Simulation summary

harmonic transition-state theory on rev-vdW-DF2 run on reaction Ru(hfac)2* + O* → Ru(hfac)* + CF3C(O)2CHC(CF3)O* on Ru(0001), hfac: hexafluoroacetylacetonate (remark: this method missed its lab check on barriers; close to its periodic image, so may depend on the cell's size; only an estimate, as no saddle converged) finished: log10 of the forward rate coefficient in s⁻¹ per surface site at 200 °C, for unit coverages of the reactants = -20.5, log10 of the forward rate coefficient in s⁻¹ per surface site at 300 °C, for unit coverages of the reactants = -14.4, log10 of the forward rate coefficient in s⁻¹ per surface site at 400 °C, for unit coverages of the reactants = -10.1, log10 of the site-normalized backward rate constant in s⁻¹ at unit coverages, 300 °C = -0.9
harmonic transition-state theory on rev-vdW-DF2 run on the reaction C2H2* → 2 CH* on Rh(111) precovered with 6.0 CO per nm², 1.01 nm² cell (remark: this method missed its lab check on clean surfaces' barriers) finished: log10 of the rate constant of the forward reaction in s⁻¹ at 200 °C = 5.9, log10 of the rate constant of the forward reaction in s⁻¹ at 300 °C = 7.1, log10 of the rate constant of the forward reaction in s⁻¹ at 400 °C = 8.0, log10 of the site-normalized backward rate constant in s⁻¹ at unit coverages, 300 °C = 3.5